Calculated properties

NbZrSb (I4/mmm)
functional: DFT (r2SCAN)
lattice constant a: 4.120 Å
lattice constant c: 14.99 Å